BaSr3O8 in Immm
functional: MACE-MPA-0+D3(BJ) (machine-learned potential)
remark: doubtful: the cell and its end members may not have kept one structure
energy of mixing ΔE_mix (reference states: BaO₂ and SrO₂, both in space group I4/mmm): 16.53 meV atom⁻¹